Simulation summary

We ran transition-state theory on optB88-vdW//r2SCAN+rVV10 on (1,3-cyclohexadiene)(p-cymene)ruthenium adsorbed on a full inhibitor layer of acetylacetone (enol) (bound by Hacac → C5H7O2* + ½ H2; 2.5 per nm²), less one molecule per cell, on Ru (0001), bare (surface cell area 1.57 nm²) (remark: not checked against measurements; with estimated vibrations) and found that its E_a(molecular desorption, 250 °C) in the Arrhenius rate law is 1.07 eV, its decadic logarithm of the molecular desorption rate constant in s⁻¹ at 150 °C is 6.1, its decadic logarithm of the molecular desorption rate constant in s⁻¹ at 250 °C is 8.6 and its decadic logarithm of the molecular desorption rate constant in s⁻¹ at 350 °C is 10.2.